The reaction O-H* + HfCp2Cl2 → O-Hf(C5H5)Cl2* + CpH (HfCp2Cl2 = dichlorobis(cyclopentadienyl)hafnium) at a full inhibitor layer of bis(dimethylamino)dimethylsilane (bound by SiMe2(NMe2)2 + H* → SiC4H12N* + C2H7N; 1.7 per nm²) on amorphous HfO<sub>2</sub> with 6.7 OH/nm² (1.19 nm² supercell, gas pressure 10 Pa) was studied in transition-state theory on HSE06-D3(BJ)//r²SCAN+rVV10 (remark: not checked against measurements; from a constrained structure, not a true saddle; includes a rearrangement of the surface; one patch of a glass that a learned potential made; with estimated vibrations), where its lg(r<sub>net</sub> / s⁻¹) per site, competing pathways excluded, T = 150 °C equals -24.5, its lg(r<sub>net</sub> / s⁻¹) per site, competing pathways excluded, T = 250 °C equals -20.2 and its lg(r<sub>net</sub> / s⁻¹) per site, competing pathways excluded, T = 350 °C equals -17.3. The reaction HfI4 → HfI3* + I* at a full inhibitor layer of 3-hexyne (bound by hexyne → C6H9* + ½ H2; 3.4 per nm²), less one molecule per cell, on bare W(110) (1.48 nm² cell, gas at 10 Pa) was studied in transition-state theory on rev-vdW-DF2//r²SCAN+rVV10 (remark: not checked against measurements; an unconfirmed saddle; with estimated vibrations), where its lg(r<sub>net</sub> / s⁻¹) per site, competing pathways excluded, T = 150 °C equals 4.0, its lg(r<sub>net</sub> / s⁻¹) per site, competing pathways excluded, T = 250 °C equals 3.9 and its lg(r<sub>net</sub> / s⁻¹) per site, competing pathways excluded, T = 350 °C equals 2.4. The reaction O-H* + MoCp2H2 → O-MoH2(C5H5)* + CpH (MoCp2H2 = bis(cyclopentadienyl)dihydridomolybdenum) on β-Si<sub>3</sub>N<sub>4</sub>(0001) with 6.0 × 10¹⁴ cm⁻² OH and 6.0 × 10¹⁴ cm⁻² NH (1.50 nm² supercell, gas pressure 10 Pa) was studied in transition-state theory on optB88-vdW//r²SCAN+rVV10 (remark: r2SCAN+rVV10 missed its lab check on sticking probabilities; the slab has a lower form), where its lg(r<sub>net</sub> / s⁻¹) per site, competing pathways excluded, T = 150 °C equals -8.0, its lg(r<sub>net</sub> / s⁻¹) per site, competing pathways excluded, T = 250 °C equals -6.7, its lg(r<sub>net</sub> / s⁻¹) per site, competing pathways excluded, T = 350 °C equals -5.8 and its lg(r<sub>net</sub> / s⁻¹) per site, competing pathways excluded, T = 450 °C equals -5.1. Within transition-state theory on HSE06-D3(BJ)//r²SCAN+rVV10, the reaction Si-H* + Hf(NMe2)4 → Si-Hf(NMe2)3* + HNMe2 (Hf(NMe2)4 = tetrakis(dimethylamido)hafnium) at a full inhibitor layer of butylphosphonic acid (bound by BuPO3H2 + H* → PC4H10O3* + H2; 5.1 per nm²), less one molecule per cell, on dimerized Si(100)-(2×1) surface saturated with one H atom per dimer atom (1.18 nm² supercell, gas pressure 10 Pa) (remark: not checked against measurements; a structure isn't fully relaxed; a surface atom is drawn up, over an unknown barrier; from a constrained structure, not a true saddle; its electronic state is in doubt; other bonds change too; the final products' energy is unknown; with estimated vibrations) is found to have a lg(r<sub>net</sub> / s⁻¹) per site, competing pathways excluded, T = 150 °C of -88.6, a lg(r<sub>net</sub> / s⁻¹) per site, competing pathways excluded, T = 250 °C of -72.8 and a lg(r<sub>net</sub> / s⁻¹) per site, competing pathways excluded, T = 350 °C of -62.1. The reaction RuCp2 → C10H9Ru* + H* (by C-H scission; RuCp2 = bis(cyclopentadienyl)ruthenium) on bare Cu(111) (0.88 nm² cell, gas at 10 Pa) was studied in transition-state theory on rev-vdW-DF2//r²SCAN+rVV10 (remark: this method missed its lab check on sticking probabilities; assumes that the H is carried off), where its lg(r<sub>net</sub> / s⁻¹) per site, competing pathways excluded, T = 150 °C equals -4.4, its lg(r<sub>net</sub> / s⁻¹) per site, competing pathways excluded, T = 250 °C equals -3.5, its lg(r<sub>net</sub> / s⁻¹) per site, competing pathways excluded, T = 350 °C equals -2.8 and its lg(r<sub>net</sub> / s⁻¹) per site, competing pathways excluded, T = 450 °C equals -2.4. The reaction HfCl4 → HfCl3* + Cl* on amorphous TiO2 with 4.1 OH per nm² (1.46 nm² cell, gas at 10 Pa) was studied in transition-state theory on rev-vdW-DF2//r²SCAN+rVV10 (remark: this method missed its lab check on sticking probabilities; one patch of a glass that a learned potential made; other bonds change too; the product can fall back, so it assumes a further step that takes 1 s), where its lg(r<sub>net</sub> / s⁻¹) per site, competing pathways excluded, T = 150 °C equals -5.2, its lg(r<sub>net</sub> / s⁻¹) per site, competing pathways excluded, T = 250 °C equals -4.4, its lg(r<sub>net</sub> / s⁻¹) per site, competing pathways excluded, T = 350 °C equals -4.4 and its lg(r<sub>net</sub> / s⁻¹) per site, competing pathways excluded, T = 450 °C equals -5.7. The reaction SiH3(NSi2H6) → SiH3* + NSi2H6* on bare TiN(100) slab (1.16 nm² supercell, gas pressure 10 Pa) was studied in transition-state theory on r²SCAN+rVV10 (remark: this method missed its lab check on sticking probabilities; from a constrained structure, not a true saddle; the product can fall back, so it assumes a further step that takes 1 s; the product isn't quite the equation's; with estimated vibrations), where its lg(r<sub>net</sub> / s⁻¹) per site, competing pathways excluded, T = 150 °C equals -0.1, its lg(r<sub>net</sub> / s⁻¹) per site, competing pathways excluded, T = 250 °C equals 0.0, its lg(r<sub>net</sub> / s⁻¹) per site, competing pathways excluded, T = 350 °C equals -1.4 and its lg(r<sub>net</sub> / s⁻¹) per site, competing pathways excluded, T = 450 °C equals -3.3. Within transition-state theory on r²SCAN+rVV10, the reaction Ru(EtCp)2 → C14H17Ru* + H* (by C-H scission; Ru(EtCp)2 = bis(ethylcyclopentadienyl)ruthenium) at a full inhibitor layer of 1,2,4-triazole (bound by triazole → C2H3N3*; 3.8 per nm²), less one molecule per cell, on bare ruthenium(0001) (1.57 nm² supercell, gas pressure 10 Pa) (remark: not checked against measurements; assumes that the H is carried off; with estimated vibrations) is found to have a lg(r<sub>net</sub> / s⁻¹) per site, competing pathways excluded, T = 150 °C of 4.2, a lg(r<sub>net</sub> / s⁻¹) per site, competing pathways excluded, T = 250 °C of 4.1 and a lg(r<sub>net</sub> / s⁻¹) per site, competing pathways excluded, T = 350 °C of 4.1. The reaction Ru(EtCp)* + H2 → RuH(EtCp)* + H* (with that H on an atom that held the fragment) on methylated amorphous SiO2 (a model of SiOCH), with 2.8 Si-CH3 and 1.4 OH per nm², carrying the product of O-H* + Ru(EtCp)(dmpd) → O-Ru(EtCp)* + Hdmpd (1.45 nm² cell, gas at 10 Pa) was studied in transition-state theory on optB88-vdW//r²SCAN+rVV10 (remark: not checked against measurements; one patch of a glass that a learned potential made; the precursor's own reaction is doubtful; the product can fall back, so it assumes a further step that takes 1 s; the slab may have a lower form), where its lg(r<sub>net</sub> / s⁻¹) per site, competing pathways excluded, T = 150 °C equals -17.8, its lg(r<sub>net</sub> / s⁻¹) per site, competing pathways excluded, T = 250 °C equals -16.4, its lg(r<sub>net</sub> / s⁻¹) per site, competing pathways excluded, T = 350 °C equals -15.4 and its lg(r<sub>net</sub> / s⁻¹) per site, competing pathways excluded, T = 450 °C equals -14.7. The reaction N-H* + MoOF4 → N-MoOF3* + HF on AlN(0001) with 75% of the surface Al atoms bearing NH<sub>2</sub> and 25% bearing NH<sub>3</sub> (1.00 nm² supercell, gas pressure 10 Pa) was studied in transition-state theory on r²SCAN+rVV10 (remark: this method missed its lab check on sticking probabilities; an unconfirmed saddle; includes a surface proton's move; other bonds change too; the polar slab has an unscreened field; the saddle may be that of another motion; with estimated vibrations), where its lg(r<sub>net</sub> / s⁻¹) per site, competing pathways excluded, T = 150 °C equals 3.4, its lg(r<sub>net</sub> / s⁻¹) per site, competing pathways excluded, T = 250 °C equals 2.8, its lg(r<sub>net</sub> / s⁻¹) per site, competing pathways excluded, T = 350 °C equals 2.4 and its lg(r<sub>net</sub> / s⁻¹) per site, competing pathways excluded, T = 450 °C equals 2.1. The reaction O-H* + Mo(cht)(CO)3 → O-Mo(CO)3(cht·H)* (Mo(cht)(CO)3 = tricarbonyl(cycloheptatriene)molybdenum) on Cu<sub>2</sub>O(100) with a bridging OH density of 5.6 nm⁻², as a model of the native oxide on Cu (1.43 nm² supercell, gas pressure 10 Pa) was studied in transition-state theory on optB88-vdW//r²SCAN+rVV10 (remark: r2SCAN+rVV10 missed its lab check on sticking probabilities; a higher saddle may lie on the way; the product can fall back, so it assumes a further step that takes 1 s; with estimated vibrations), where its lg(r<sub>net</sub> / s⁻¹) per site, competing pathways excluded, T = 150 °C equals -7.5, its lg(r<sub>net</sub> / s⁻¹) per site, competing pathways excluded, T = 250 °C equals -9.0, its lg(r<sub>net</sub> / s⁻¹) per site, competing pathways excluded, T = 350 °C equals -10.0 and its lg(r<sub>net</sub> / s⁻¹) per site, competing pathways excluded, T = 450 °C equals -10.7. Within transition-state theory on optB88-vdW//r²SCAN+rVV10, the reaction Ru(EtCp)2 → C14H17Ru* + H* (by C-H scission; Ru(EtCp)2 = bis(ethylcyclopentadienyl)ruthenium) at a full inhibitor layer of bis(dimethylamino)dimethylsilane (bound by SiMe2(NMe2)2 → SiC6H17N2* + ½ H2; 2.0 per nm²), less one molecule per cell, on bare molybdenum(110) (1.54 nm² supercell, gas pressure 10 Pa) (remark: not checked against measurements; an unconfirmed saddle; assumes that the H is carried off; the inhibitors move aside, over an unknown barrier; with estimated vibrations) is found to have a lg(r<sub>net</sub> / s⁻¹) per site, competing pathways excluded, T = 150 °C of 4.2, a lg(r<sub>net</sub> / s⁻¹) per site, competing pathways excluded, T = 250 °C of 4.1 and a lg(r<sub>net</sub> / s⁻¹) per site, competing pathways excluded, T = 350 °C of 4.1. Within transition-state theory on rev-vdW-DF2//r²SCAN+rVV10, the reaction [C5H7O2]* + Ru(EtCp)2 → EtCp* + [C5H7O2]Ru(EtCp)* (Ru(EtCp)2 = bis(ethylcyclopentadienyl)ruthenium) at a full inhibitor layer of acetylacetone (enol) (bound by Hacac + OH* → C5H7O2* + H2O; 3.6 per nm²) on amorphous Al<sub>2</sub>O<sub>3</sub> with 7.2 OH/nm² (1.11 nm² supercell, gas pressure 10 Pa) (remark: not checked against measurements; a surface atom is drawn up, over an unknown barrier; crowded by its periodic images; from a constrained structure, not a true saddle; one patch of a glass that a learned potential made; the final products' energy is unknown; the slab has a lower form; with estimated vibrations) is found to have a lg(r<sub>net</sub> / s⁻¹) per site, competing pathways excluded, T = 150 °C of -44.2, a lg(r<sub>net</sub> / s⁻¹) per site, competing pathways excluded, T = 250 °C of -36.2 and a lg(r<sub>net</sub> / s⁻¹) per site, competing pathways excluded, T = 350 °C of -30.8. Within transition-state theory on optB88-vdW//r²SCAN+rVV10, the reaction Ge-H* + Ge2H6 → Ge-GeH2(GeH3)* + H2 on dimerized (100) face of Si<sub>0.5</sub>Ge<sub>0.5</sub> (2×1 reconstruction, every dimer atom singly H-terminated) (1.22 nm² supercell, gas pressure 10 Pa) (remark: r2SCAN+rVV10 missed its lab check on sticking probabilities; a lower path may exist; one random arrangement of the alloy) is found to have a lg(r<sub>net</sub> / s⁻¹) per site, competing pathways excluded, T = 150 °C of -15.5, a lg(r<sub>net</sub> / s⁻¹) per site, competing pathways excluded, T = 250 °C of -12.4, a lg(r<sub>net</sub> / s⁻¹) per site, competing pathways excluded, T = 350 °C of -10.3 and a lg(r<sub>net</sub> / s⁻¹) per site, competing pathways excluded, T = 450 °C of -8.7. Within transition-state theory on ωB97M-V//r²SCAN+rVV10, the reaction O-H* + Hf(NO3)4 → O-Hf(NO3)3* + HNO3 on amorphous WO<sub>3</sub> slab with a surface OH density of 4.1 per nm², modeling the native oxide on tungsten (1.46 nm² supercell, gas pressure 10 Pa) (remark: r2SCAN+rVV10 missed its lab check on sticking probabilities; a higher saddle may lie on the way; an upper limit; no saddle was found; one patch of a glass that a learned potential made; the path is probably at a poor site) is found to have a lg(r<sub>net</sub> / s⁻¹) per site, competing pathways excluded, T = 150 °C of 4.1, a lg(r<sub>net</sub> / s⁻¹) per site, competing pathways excluded, T = 250 °C of 4.0, a lg(r<sub>net</sub> / s⁻¹) per site, competing pathways excluded, T = 350 °C of 4.0 and a lg(r<sub>net</sub> / s⁻¹) per site, competing pathways excluded, T = 450 °C of 3.9.